First-principles data

According to HSE06, MgHfAs<sub>2</sub> (R-3m) has an average DOS within approximately ±0.2 eV of the Fermi level of 0.115 states/eV per atom.
At the PBEsol level, CaAg<sub>2</sub>Sn (Pmmn) shows an average DOS within approximately ±0.2 eV of the Fermi level of 0.245 states/eV per atom.
According to vdW-DF-cx, Ca<sub>2</sub>Cu<sub>3</sub> (P-3m1) has an average DOS within approximately ±0.2 eV of the Fermi level of 0.506 states/eV per atom.
At the LDA level, MoRh<sub>3</sub>Al<sub>2</sub> (P4/mmm) shows an average DOS within approximately ±0.2 eV of the Fermi level of 0.401 states/eV per atom.
At the HSE06 level, Ta<sub>2</sub>Nb (P-3m1) shows an average DOS within approximately ±0.2 eV of the Fermi level of 1.033 states/eV per atom and an average Fermi velocity of 4.525 10⁵ m/s.
At the HSE03 level, the (010) surface of PtAu<sub>5</sub> (Cmmm) (6.0 Å thick film) shows an average DOS within approximately ±0.2 eV of the Fermi level of 0.234 states/eV per atom.
At the PBEsol level, the (001) surface of ZrIr (Cmcm) (6.5 Å thick film) shows an average DOS within approximately ±0.2 eV of the Fermi level of 0.662 states/eV per atom.
According to HSE06, the (0001) surface of ScIr<sub>2</sub>Ga<sub>4</sub> (R-3m) (6.9 Å thick film) has an average DOS within approximately ±0.2 eV of the Fermi level of 0.479 states/eV per atom.
According to BEEF-vdW, a 2D slab of NbV<sub>3</sub>Te<sub>8</sub> (R-3m) (number of layers: 2) has an average DOS within approximately ±0.2 eV of the Fermi level of 0.384 states/eV per atom, a spin polarization around the Fermi energy of -3.83 % and a max. atomic spin moment m<sub>s</sub> of 1.389 μB.
At the HSE06 level, MnSeTe (P3m1) shows an average DOS within approximately ±0.2 eV of the Fermi level of 0.310 states/eV per atom, a spin polarization around the Fermi energy of 68.10 % and a max. atomic spin moment m<sub>s</sub> of 3.984 μB.
At the rev-vdW-DF2 level, the (11-20) surface of MgGa (P-6m2) (9.5 Å thick film) (remark: doubtful) shows an average DOS within approximately ±0.2 eV of the Fermi level of 0.412 states/eV per atom.
According to LDA, ZnIn<sub>8</sub> (I4/mmm) (remark: doubtful) has an average DOS within approximately ±0.2 eV of the Fermi level of 0.406 states/eV per atom.
According to PBEsol, the (100) surface of LaGa3Al (I4mm) (6.7 Å film) (remark: doubtful) has an average DOS within approximately ±0.2 eV of the Fermi level of 0.461 states/eV per atom.
According to HISS, Ir<sub>5</sub>Pt (P4/mmm) has an average DOS within approximately ±0.2 eV of the Fermi level of 0.729 states/eV per atom.
According to PBEsol, a (010)-oriented film of ScTiGe<sub>4</sub> (ca. 9 Å thick, in the ordered crystal's own setting, outermost Sc sites occupied by Y) has an average DOS within approximately ±0.2 eV of the Fermi level of 0.600 states/eV per atom, a spin polarization around the Fermi energy of -5.11 % and a max. atomic spin moment m<sub>s</sub> of 0.154 μB.
At the optB88-vdW level, a (100)-oriented film of Ta<sub>2</sub>NbAl<sub>2</sub> (thickness ≈ 14 Å, indices referred to the ordered cell) shows an average DOS within approximately ±0.2 eV of the Fermi level of 0.629 states/eV per atom.
According to PBEsol, the (10-10) surface of YZn2Ga (P63/mmc) (3.7 Å film) has an average DOS within approximately ±0.2 eV of the Fermi level of 0.969 states/eV per atom.
According to HISS, Mn<sub>4</sub>AlSnC<sub>2</sub> (P-6m2) (remark: not the ground state) has an average DOS within approximately ±0.2 eV of the Fermi level of 0.277 states/eV per atom, a spin polarization around the Fermi energy of 16.40 % and a max. atomic spin moment m<sub>s</sub> of 3.181 μB.
According to r2SCAN+rVV10, the (010) surface of BaIrP (Cmce) (7.7 Å thick film) has an average DOS within approximately ±0.2 eV of the Fermi level of 0.499 states/eV per atom.
According to HSE06, Y<sub>3</sub>GaSi<sub>3</sub> (Imm2) has an average DOS within approximately ±0.2 eV of the Fermi level of 0.303 states/eV per atom.
According to HSE06, BaCuCrAs₂(100) surface (I4̄m2, no. 119) (8.1 Å film) has an average DOS within approximately ±0.2 eV of the Fermi level of 0.196 states/eV per atom, a spin polarization around the Fermi energy of 99.13 % and a max. atomic spin moment m<sub>s</sub> of 3.377 μB.
According to HSE06+D3(BJ), ScCl (scandium monochloride) (R-3m) has an average DOS within approximately ±0.2 eV of the Fermi level of 1.047 states/eV per atom and an average Fermi velocity of 1.773 10⁵ m/s.
At the rVV10 level, the (110) surface of IrNiCuAl (F-43m) (8.2 Å thick film) shows an average DOS within approximately ±0.2 eV of the Fermi level of 0.715 states/eV per atom.
At the PBEsol level, MoNi<sub>2</sub>Si<sub>3</sub> (R3m) shows an average DOS within approximately ±0.2 eV of the Fermi level of 0.461 states/eV per atom.